Simulation summary

ωB97X-D3(BJ) gives the AlHCl$_2$ + H$_2$ → AlH$_2$Cl + HCl TS (protolysis, gas phase) (singlet pathway) a length of the breaking Al–Cl bond of 2.43 angstrom, an Al–Cl Mayer BO (bond being broken) of 0.53, a length of the breaking H–H bond of 1.31 angstrom, a breaking H···H Mayer bond order of 0.20, an incipient Al–H bond distance of 1.65 angstrom and an Al–H Mayer bond order (forming bond) of 0.70.

ωB97X-D3(BJ) gives the reactant-side complex (gas-phase silylation, AlCl3 + Si2Cl6 → Al(SiCl3)Cl2 + SiCl4) (singlet) a length of the Al–Cl bond that is cleaved in the reaction of 2.10 angstrom, an Al-Cl Mayer bond order (bond broken by the reaction) of 1.11, a Si···Si separation for the bond broken by the reaction of 2.34 angstrom, a Mayer BO for the Si-Si bond that undergoes cleavage of 0.89, a distance between the Al and Si atoms that become bonded in the reaction of 3.64 angstrom and an Al–Si Mayer BO (bond made in the reaction) of 0.00.

ωB97X-D3(BJ) gives the transition state of the gas-phase ligand exchange Mo((CH3)3CN)2Cl2 + AlH3 → MoH((CH3)3CN)2Cl + AlH2Cl (singlet PES, step 2/2) a distance between the Al and Cl atoms that become bonded in the reaction of 2.21 angstrom and an Al–Cl Mayer BO (bond made in the reaction) of 0.77.

ωB97X-D3(BJ) gives the complex of Ir(C2H5)Cl2 with Al(C2H5)2Cl formed when IrCl3 and Al(C2H5)3 exchange ligands in the gas phase (triplet) a distance between the Al and Cl atoms that become bonded in the reaction of 2.27 angstrom and an Al–Cl Mayer BO (bond made in the reaction) of 0.72.